rev-vdW-DF2 run on otherwise H-covered Si(001)-2×1, band of the Ge-Si stretch of SiH3 bonded to Ge (one mode per cell) at the reacting site after the step SiH4(g) → SiH3* + H* (at the two atoms of one dimer (bare Ge and bare Ge)), 2.4 nm² cell (remark: the product may have lower forms) finished: mean bond distance of the stretching bonds = 2.386 Å